r2SCAN+SOC predicts that mobile electrons in antifluorite dimagnesium carbide (remark: The undoped crystal's own electrons and holes change the coefficient by 10 μV/K or more up to 10¹⁸ per cm³ at 900 K, and the second set's often at heavier doping and lower temperature too. Those values hang on the gap, and on giving electrons and holes the same relaxation time. r2SCAN usually makes a gap too narrow. HSE06 gives these bands a gap of 1.39 eV) has a thermopower S with 1e+18 carriers/cm³ at 300 K of -426 uV/K, a thermopower S with 1e+19 carriers/cm³ at 300 K of -234 uV/K and a thermopower S with 1e+20 carriers/cm³ at 300 K of -80 uV/K.